DFT results

r2SCAN-D4//ωB97X-D3(BJ) predicts that the gas-phase reaction of the precursor Pt(CH₃)₂(cod) with the co-reactant N₂H₄, giving Pt(CH₃)₂(NH₂)₂(cod) by oxidative addition (cod: 1,5-cyclooctadiene) (remark: the same calculation in ωB97M-V missed its lab check on activation energies; spin-contaminated) has a ΔH‡(298 K) relative to separated reactants on the singlet surface of 228.2 kJ/mol. rev-vdW-DF2 predicts that the surface step Al(C₂H₅)₃Br* → Al(C₂H₅)₂Br* + C₂H₅* on Al-terminated ZrAl₃(110) with the D0₂₃ structure (remark: this method missed its lab check) has an activation energy (Ea) relative to the adsorbed reactant state of 0.32 eV. PBEsol at r2SCAN's lattice gives the fluorine-magnesium pair (Fᵢ–Mg_{Si}) in 4H-SiC (4H polytype, charge -1, C1 but nearly Cs symmetry) (remark: the structure changed as it relaxed; further local modes may be missing) a d(F–C) at the defect of 1.434 Å and a d(Mg–F) at the defect of 1.789 Å. r2SCAN+rVV10 gives a restructured, hydroxylated h-La₂O₃(0001) surface bearing OH, after uptake of 5.0 HCl molecules per nm² (1.20 nm² cell) (remark: a rebuilt layer, which a real surface needn't reach) a mean QTAIM (Bader) atomic charge in the starting surface, surface La subsequently bonded to 1 added Cl of 2.11 e, an average Bader charge on surface La atoms with 1 added Cl, after surface modification of 2.13 e, an avg. La-O back bond length, surface before modification, intact bonds, surface La with 1 added Cl of 2.508 Å and a mean bond distance from surface La carrying 1 added Cl to its back-bonded O neighbors, intact bonds, after modification of 2.439 Å. optB88-vdW//rev-vdW-DF2 predicts that the surface reaction MoN(PF₃)₂(ads) → MoN(PF₃)(ads) + PF₃(ads) on Mo/N-terminated β-Mo₂N(001) (remark: this method puts whole depositions too far uphill; a ligand is bound by another atom than usual) has a reaction energy for separately adsorbed reactants and products of 0.00 eV. B2GP-PLYP-D3(BJ)//ωB97X-D3(BJ) predicts that gaseous Zr(GeH3)Cl3 (name: trichloro(germyl)zirconium) (remark: not checked against measurements) has an adiabatic ionisation energy to the rearranged cation of 8.82 eV. r2SCAN+rVV10 on r2SCAN geometries predicts that the recoil ejection of O from the surface of fluorinated cubic bixbyite Y₂O₃(111) with 3.1 bridging F/nm² (kick along the outward normal to the O atom, which has 3 O-Y bonds to the surface and lies 0.55 Å below the highest atom, 1.94 nm² cell at 0 K) (remark: not checked against measurements) has an unrelaxed removal energy of neutral O (all atoms fixed) of 9.70 eV. HSE06 predicts that Ir on Hf's site in monoclinic HfO2 (P21/c) (charge +2, spin 3/2, about C1 symmetry, nucleus: O with 1 Ir at 1.88 Å and 2 Hf at 2.29 to 2.33 Å, 1.88 Å from the atom with the most spin) (remark: the ground state is unsure) has a ¹⁷O A-tensor eigenvalue of smallest magnitude of -9.03 MHz, an oxygen-17 hyperfine interaction tensor eigenvalue with the middle absolute value of 10.1 MHz, a ¹⁷O A-tensor eigenvalue of largest magnitude of -31.9 MHz and a core-polarisation term of the isotropic ¹⁷O HFCC of 16.4 MHz. optB88-vdW//rev-vdW-DF2 gives the reaction HCOOH* → CHOH* + O* on Ru(10-15) precovered with 1.8 PhEt per nm² (1.69 nm² cell, PhEt: ethylbenzene) (remark: the same calculation in rev-vdW-DF2 missed its lab check on clean surfaces' barriers; the clean surface was searched harder than the layer; the clean surface's cell may differ in width) a transition-state energy relative to that on the clean surface, both referenced to the gas phase of 0.02 eV. r2SCAN on r2SCAN+rVV10 geometries gives the reaction Ge-Ge + HF → Ge-F + H-Ge of one molecule with one Ge-Ge bond in amorphous phase of GeSe (at one 2.5 Å bond picked for a low product, with the attacked Ge bonded to 3 Se and 1 Ge, and the leaving Ge to 4 Ge at angles of 82°, 107° and 112° to the bond) (remark: barely checked against measurements; a learned potential made the glass; probably about 0.2 eV too low, to judge by coupled cluster on molecules) an ETS (vs. free gas + empty glass) of 1.37 eV and a ΔE‡ relative to the molecule's lowest minimum beside the bond of 1.17 eV. r2SCAN+rVV10 predicts that Pd_4 adsorbed on the (2×1) O/W(110) surface with 0.50 ML O in triply coordinated sites (unreacted with the surface) (remark: this method missed its lab check; a larger cell may hold a lower, longer shape; rests on an intact structure that is metastable against reacting with the surface) has a heaped or upright minus flat-lying energy difference of 1.63 eV. ωB97X-D3(BJ) predicts that the gas-phase protolysis Ni(Me-amd)2 + HCOOH → Ni(Me-amd)(HCOO) + HMe-amd (HMe-amd: N,N'-dimethylacetamidine, Me-amd: N,N'-dimethylacetamidinate) has a newly formed H–N bond distance in product 2 of 1.00 Å and a H-N Mayer BO (bond formed, product 2) of 0.97. r2SCAN on r2SCAN+rVV10 geometries gives a surface Si atom (bonded to 3 Co and 3 Si, and to Cl of the adsorbate; 0.1 Å below the adsorbate-free surface's top heavy atom; one of 2 alike) beside reacted NbCl5 (split into Cl3Nb (on Co and Si) and 2 × Cl (on Si)) on clean Si-Co-Si trilayer-terminated CoSi₂(111) (coverage 0.91 per nm²) (remark: other products may be lower) a ground-state Bader charge of Si of 0.99 e and a Q_Bader of Si (final state, incl. core-hole charge) of 0.07 e. DD-PBE0 on HSE06 geometries gives the niobium-chlorine pair (Nb_{Zr}–Cl_{O}) in monoclinic ZrO₂ (charge 0, spin 1, on the O site with 3 Zr at a mean 2.09 Å, about C1 symmetry, nucleus: Nb with 6 O at 2.11 to 2.24 Å and 1 Cl at 2.36 Å, part of the defect and with the most spin) (remark: transition-metal guests' couplings missed their lab check; much of the isotropic part may be the PAW potential's error; the PAW potential put a test molecule's isotropic part far off; the orbital term is left out, and may be large) an A_iso(⁹³Nb) of -221 MHz. ωB97X-D3(BJ) predicts that the oxidative addition (OA) saddle point of the gas-phase reaction RuH₂(PF₃)₃ + CH₃CH₂I → RuH₂(C₂H₅)I(PF₃)₃ (singlet path) has a C-I distance (breaking bond) of 2.64 Å, a Mayer bond index of the breaking C···I bond of 0.52, an incipient Ru–C bond distance of 2.77 Å, a MBO(Ru···C) for the bond being formed of 0.34, an incipient Ru–I bond distance of 2.75 Å and a MBO(Ru···I) for the bond being formed of 0.62. HSE06 gives a cobalt-for-indium substitution (Co_{In}) in cubic In₂O₃ (charge -1, spin 3/2, on the In site with 6 O at a mean 2.19 Å, about C2 symmetry, nucleus: O with 3 In at 2.11 to 2.19 Å and 1 Co at 2.21 Å, 2.21 Å from the atom with the most spin, mean of 2 alike) a ¹⁷O A-tensor eigenvalue of smallest magnitude of -8.22 MHz, an oxygen-17 hyperfine interaction tensor eigenvalue with the middle absolute value of -8.88 MHz, a ¹⁷O A-tensor eigenvalue of largest magnitude of -14.9 MHz and a core-polarisation term of the isotropic ¹⁷O HFCC of 1.26 MHz. PBEsol ΔSCF on r2SCAN+rVV10 geometries gives an O atom (bonded to P, and to 2 Mo of the surface) of intact adsorbed BuPO3H2 on pristine molybdenum (110) substrate (coverage 0.65 per nm²) (remark: its lab check passed, but had no case like this) an EB(O 1s) (EF = 0, calibrated to one experimental line) of 532.45 eV. r2SCAN ΔSCF on r2SCAN+rVV10 geometries gives a surface Co atom (bonded to H and 9 Co, and to Si of the adsorbate; 0.1 Å above the adsorbate-free surface's top heavy atom; one of 2 alike) beside the adsorbed product of the step SiH3(NiPr2) → SiH3* + NiPr2* on bare Co(0001) (coverage 1.19 per nm²) (remark: its lab check passed, but had no case like this; the product may have lower forms; about the mean of a spin-split line) a ΔEB(Co 2p3/2) relative to the substrate line of -0.02 eV, an initial-state Co 2p3/2 chemical shift referenced to the substrate signal of -0.17 eV and a ΔBE_final(Co 2p3/2) vs. substrate peak of 0.15 eV. PW6B95-D3(BJ)//ωB97X-D3(BJ) gives the protonolysis reaction AlH₂(C₂H₅)(g) + H₂(g) → AlH₃(g) + C₂H₆(g) a H(products) − H(reactants) at 298 K of -23.2 kJ/mol. r²SCAN predicts that an unsupported (111) film with a thickness of 0.76 nm, made of Co1 Si1 (No. 198) (12 atomic layers, unlike faces with the top one Co-terminated and cut 0.71 Å above the next Si layer, with 3 F atoms/nm² adsorbed in an ordered layer on the top face) (remark: magnetic here, unlike the bulk, perhaps spuriously; functionals differ widely on its moments) has a largest local magnetic moment on any atom of 1.14 μB, a lowest site magnetic moment (largest moment taken as positive) of -0.06 μB and a signed sum of atomic magnetic moments in the 25-atom cell of 9.41 μB. rev-vdW-DF2 gives CH₂NC adsorbed on Ni-terminated δ-Ni₂Si(100) (axes b < a < c) precovered with 15.3 Si per nm² (1.05 nm² cell) a shortest C-Si distance (adsorbate C, surface Si) of 1.88 Å, a longest carbon-nitrogen bond length in the adsorbate of 1.44 Å and a longest carbon-hydrogen bond length in the adsorbate of 1.11 Å. HSE06 gives a Ge atom (bonded to 3 Ge at 2.43 to 2.45 Å; 0.0 Å from the defect's centre; 1.0 Å into the Ge from the interface) at a Ge dangling bond (backed by three Ge) (charge 0; spin moment 1 μB; 1.0 Å into the Ge from the interface) in a stack of Ge(111) with an overlayer of GeO₂ (remark: one small model of the interface) a ground-state IAO charge of Ge of 0.07 e. PBE0-D3(BJ)/SMD//B3LYP-D4 gives the aqueous cleavage of the Ge-Ge bond of Ge(GeH3)3-GeH3 (a cluster model of germanium) by water (helped by H3PO4) (3 further explicit waters, etchant at 1 mol/L, direct path with no adduct) (remark: this method missed its lab check; the change with temperature is unreliable; ωB97M-V's barriers for Ge and SiGe are far above those from measured etch rates) a decadic logarithm of the Eyring–Polanyi rate per bond in s⁻¹ at 80 °C with etchant at 1 mol dm⁻³ of -15.5 and a decadic logarithm of the Eyring–Polanyi rate per bond in s⁻¹ at 160 °C with etchant at 1 mol dm⁻³ of -12.0. RPBE//rev-vdW-DF2 gives CH₂OH on Ir(111) in the presence of preadsorbed acac (1.9 ligands/nm²) (1.61 nm² cell, acac: acetylacetonate) (remark: the same calculation in rev-vdW-DF2 missed its lab check on clean surfaces; the clean surface's cell may differ in width) a ΔE_ads relative to the clean surface (positive = weaker adsorption) of 0.03 eV. HSE06 ΔSCF on r2SCAN geometries gives a Ga atom (with a share of the trapped electrons; neighbours O at 1.88, 1.91 and 1.92 Å; nearest metal Zn at 2.56 Å; 1.56 Å from the defect) at an O vacancy (charge 0; the missing O was bonded to 1 Ga and 3 Zn; nearest metals Zn at 1.4 Å, Ga at 1.6 Å, Zn at 2.4 Å, Zn at 2.6 Å and Zn at 3.3 Å) in a-InGaZnO (In:Ga:Zn = 1:3:6) (remark: not checked against measurements; a learned potential made the glass; includes a lasting rearrangement of the glass) a Ga 2p core-level binding energy shift relative to the Ga average in the defect-free film of -0.83 eV. LAK on r2SCAN geometries predicts that an O atom (bonded to 1 In and 2 Ga; 2.67 Å from the defect) (the higher in coupling of 2 such) at interstitial H (charge +1; as a hydroxyl; nearest metals Ga at 2.4 Å, Ga at 2.5 Å, In at 2.5 Å, Ga at 2.7 Å and Ga at 3.3 Å) in a-In-Ga-O (cation ratio In:Ga = 1:5) (remark: such values missed their lab check; a learned potential made the glass) has a ¹⁷O QCC (C_Q) of 6.21 MHz. r²SCAN gives a Ga atom (bonded to 4 O; 3.97 Å from the defect) at an O vacancy (charge +2; the missing O was bonded to 3 In and 1 Zn; nearest metals In at 2.3 Å, In at 2.3 Å, Zn at 2.5 Å, In at 2.5 Å and Ga at 3.4 Å) in amorphous In-Ga-Zn oxide (In:Ga:Zn = 3:2:1) (remark: such values missed their lab check; a learned potential made the glass; includes a lasting rearrangement of the glass) a ⁷¹Ga C_Q of 17.9 MHz and a quadrupolar asymmetry of 0.81. rev-vdW-DF2 predicts that the reaction Al(CH₃)₃* → Al(CH₃)₂* + CH₃* on Al/Co-terminated CoAl(110) precovered with 6.6 CO per nm² (0.91 nm² cell) (remark: this method missed its lab check on clean surfaces' barriers; an adsorbed state may be short-lived; the layer rearranges into a higher form than its reference, and a lower one may exist; no saddle, as the path falls straight to the products; DFT didn't follow the whole path; the top lies below the separated reactants or products) has an energy barrier of the proposed pathway from the adsorbed reactant of -0.02 eV. LDA on r2SCAN+rVV10 geometries predicts that a shorted capacitor of wurtzite Zn0.67Mg0.33O (0001) between W(110) electrodes (8 cation planes thick, ordered alloy with zigzag chains of the rarer cation, bcc W strained to fit the film, single domain) (remark: the same calculation in r2SCAN+rVV10 missed its lab check; the electrode is strained by up to 5.7%; an interface reacted; carriers spilled into the film in r2SCAN+rVV10, so barriers and fields reflect a pinned band edge, not the interface; includes any change in the interface's bonding) has a change in electron barrier height on polarisation reversal (pointing away from the electrode minus towards it) of -0.59 eV. LAK with a full core hole on r2SCAN geometries predicts that an O atom (neighbours In at 2.06 Å (which has 5 O), In at 2.14 Å (5 O), In at 2.36 Å (6 O), In at 2.42 Å (6 O); 3.62 Å from the defect) at an O vacancy (charge +2; the missing O was bonded to 4 In; nearest metals In at 2.1 Å, In at 2.2 Å, In at 2.4 Å, In at 2.6 Å and In at 3.5 Å) in a-In-Ga-O (cation ratio In:Ga = 3:1) (1 eV broadening, energy scale calibrated to ZnO's measured peak) (remark: not checked against measurements; a learned potential made the glass; the structure isn't a minimum in HSE06) has an O K-edge absorption cross section at the 1st of 4 peaks of 1.15 Mb, an O K-edge XAS peak cross-section (peak 2 of 4) of 0.68 Mb, an O K-edge XAS peak height (absolute cross section, 3rd of 4 peaks) of 0.60 Mb and a σ_peak (O K-edge, peak 4 of 4) of 0.41 Mb. harmonic transition-state theory on RPBE//rev-vdW-DF2 gives the reaction RuCl2(CO)3* → RuCl(CO)3* + Cl* on Al-terminated RuAl(100) precovered with 3.7 C2H5 per nm² (1.07 nm² cell) (remark: the layer rearranges into a higher form than its reference, and a lower one may exist; may be too fast, as any rise to the separated fragments isn't counted) a log10 of the forward rate coefficient in s⁻¹ at 200 °C of 6.6, a log10 of the forward rate coefficient in s⁻¹ at 300 °C of 7.7, a log10 of the forward rate coefficient in s⁻¹ at 400 °C of 8.4 and a log10(reaction probability per collision from the gas) at 300 °C, site blocking by the layer ignored of -1.0. PBEsol predicts that Ru randomly substituted for Ni in Ni1 Si1 (No. 62) (3.1 per 100 lattice sites, or 6% of the Ni sites) has a smallest nearest-neighbour separation between ruthenium atoms of 2.80 Å, a d_min(Ru–Ni) of 2.67 Å, a d_min(Ru–Si) of 2.30 Å, a smallest nearest-neighbour separation between nickel atoms of 2.59 Å, a d_min(Ni–Si) of 2.20 Å and a smallest nearest-neighbour separation between silicon atoms of 2.57 Å.